Simulation summary

## Cu2PtTi (P2_1/m, #11)
DFT (r2SCAN) results
mean interband ε2 from 800 to 2500 nm: 30

## Sr3RuO6 (P1)
DFT (r2SCAN) results
shear modulus: 46.2 GPa
Young's modulus: 120 GPa
Poisson ratio: 0.30
density: 5.47 g/cm³
hydrostatic bulk modulus: 102 GPa
universal anisotropy index: 0.15

## AlGa14In (Amm2, #38)
DFT (r2SCAN) results
width of hyperbolic range: 0.00 eV
mean interband ε2 from 800 to 2500 nm: 70

## CrRe2O8 (C2/m)
r²SCAN+U+rVV10 shifted to the HSE06 gap results
onset of direct absorption at 10 per μm: 1.29 eV
efficiency of an ideal solar cell 0.5 μm thick by direct absorption: 25.8 %

## ThCe2Si6 (P6/mmm, #191)
DFT (r2SCAN) results
resistivity times mean free path along worst axis: 28.6 ×10⁻¹⁶ Ω m²

## ZnCu3F8 (Cm, #8)
r²SCAN+U results
mean Bader charge (Cu): 1.46 e
mean Bader charge (Zn): 1.53 e
mean Bader charge (F): -0.74 e

## TaNi2Te2Se (P21/m)
r²SCAN+rVV10 results
colour CIELAB (L*): 69
colour CIELAB (a*): 1
colour CIELAB (b*): -2
colour CIELAB (C*): 2

## Ce2Cs2TeS3 (P3m1, #156)
r²SCAN+rVV10 results
sizes of spin moments (with spin-orbit coupling, Ce): 0.98 μB
net spin moment (with spin-orbit coupling): 1.97 μB per formula unit

## Rb2SrI3Br (Immm)
r²SCAN+rVV10 results
quadrupole coupling size (Sr): 15.7 MHz
highest NQR line (Sr): 2.49 MHz
field gradient Vzz (Br): -4.06 ×10²¹ V/m²
field gradient's asymmetry (Br): 0.36
quadrupole coupling size (Br): 30.3 MHz
highest NQR line (Br): 15.5 MHz

## IrZrMg2 (F-43m, #216)
DFT (r2SCAN) results
interband ε2 (3 eV): 16
interband ε2 (5 eV): 9.5

## KRb6O4 (P6_3mc, #186)
r²SCAN+rVV10 results
plasma frequency: 0.42 eV
rms Fermi velocity: 0.38 ×10⁵ m/s
resistivity times mean free path: 127 ×10⁻¹⁶ Ω m²
lowest plasma frequency: 0.31 eV
highest plasma frequency: 0.46 eV
resistivity times mean free path along best axis: 110 ×10⁻¹⁶ Ω m²

## GaCu2Ca8 (Cm, #8)
DFT (r2SCAN) results
quadrupole coupling size (Ga): 11.7 MHz
highest NQR line (Ga): 5.86 MHz

## SnNpF6 (Fm-3m, #225)
r²SCAN shifted to the HSE06 gap results
onset of direct absorption at 10 per μm: 4.55 eV
direct absorption at 589 nm: 0.00 per μm
efficiency of an ideal solar cell 0.5 μm thick by direct absorption: 0.0 %

## CuBiP2Se6 (R-3, #148)
r²SCAN+SOC results
valence spin splitting: 0.00 meV
valence spin splitting coefficient α: 0.00 eV Å
conduction spin splitting: 0.00 meV
conduction spin splitting coefficient α: 0.00 eV Å

## NpCe2Rb3S6 (C2/m, #12)
r²SCAN+rVV10 shifted to the HSE06 gap results
calculated onset above band gap: 0.23 eV
onset of direct absorption at 10 per μm: 2.94 eV
direct absorption at 589 nm: 0.00 per μm
efficiency of an ideal solar cell 0.5 μm thick by direct absorption: 14.8 %

## Zr4C3As (P6_3/mmc, #194)
DFT (r2SCAN) results
calculated band gap: 0.00 eV